DFT results

When Al1 C2 Li1 Zr4 (space group #187) is calculated with PET-OMat-S (machine-learned potential), the shear modulus (VRH average) is 33.01 GPa, the isotropic Young's modulus in the Voigt–Reuss–Hill (VRH) scheme is 84.83 GPa, the c11 is 195.4 GPa, the c12 is 57.42 GPa, the c13 is 23.80 GPa and the c33 is 72.21 GPa.